First-principles data

* diamond cubic Si (Fd-3m), Ge on Si's site next to Zn on Si's site, charge 0, spin 1, about Cs symmetry, nucleus: Si with 4 Si at 2.36 to 2.37 Å, 6.68 Å from the atom with the most spin, mean of 2 alike: hybrid DFT (HSE06) (remark: the ground state is unsure; the isotropic part lacks core polarization) ²⁹Si principal hyperfine coupling constant (smallest in magnitude) -3.19 MHz, ²⁹Si A-tensor principal component of second-largest magnitude -3.36 MHz, largest-magnitude principal value of the ²⁹Si hyperfine tensor -10.4 MHz